Computed values

Au1 Ga1 Zn2, (110) thin film, slab thickness of about 7 Å; LDA; electronic DOS in a window of about ±0.2 eV centered on the Fermi energy 0.267 states/eV per atom
S2 Se2 V5 (C2/m, monoclinic), (001) facet, 19.3 Å thick film; r²SCAN; electronic DOS in a window of about ±0.2 eV centered on the Fermi energy 0.779 states/eV per atom
Pd2 Se6 Te1 (P-31m, trigonal), (0001) facet, 9.7 Å thick film; GGA-PBEsol; electronic DOS in a window of about ±0.2 eV centered on the Fermi energy 0.393 states/eV per atom
VPt2Pd6 (Fmmm), (100) surface, 5.8 Å film; GGA-PBEsol; electronic DOS in a window of about ±0.2 eV centered on the Fermi energy 1.128 states/eV per atom
Cr1 Cu8 (I4/mmm, tetragonal); r²SCAN+rVV10; electronic DOS in a window of about ±0.2 eV centered on the Fermi energy 0.328 states/eV per atom; spin polarisation near the Fermi level -6.31 %; highest spin moment of any atom 3.522 Bohr magnetons
Co4Ni5 (I4/mmm); r²SCAN; electronic DOS in a window of about ±0.2 eV centered on the Fermi energy 0.901 states/eV per atom; spin polarisation near the Fermi level -70.10 %; highest spin moment of any atom 1.972 Bohr magnetons
β-MoGe2 (I4/mmm), (100) surface, 8.2 Å film; r²SCAN; electronic DOS in a window of about ±0.2 eV centered on the Fermi energy 0.595 states/eV per atom
Ni8 Pt1 (I4/mmm, tetragonal), (100) facet, 7.5 Å thick film; GGA-PBEsol; electronic DOS in a window of about ±0.2 eV centered on the Fermi energy 1.669 states/eV per atom; spin polarisation near the Fermi level -79.91 %; highest spin moment of any atom 0.820 Bohr magnetons